Simulation summary

1. amorphous Al2O3 with 7.2 OH per nm², surface O atom (bonded to H and 3 Al; donating an H bond to O; 2.9 Å below the surface's top heavy atom): r2SCAN+rVV10 (remark: one small patch, and a learned potential made the glass; the surface is metastable, as it has a lower form) O–H bond length 1.05 Å, length of the shortest oxygen–aluminum bond 1.82 Å, longest O–Al bond 2.17 Å, d(H···O) of the donated H-bond 1.47 Å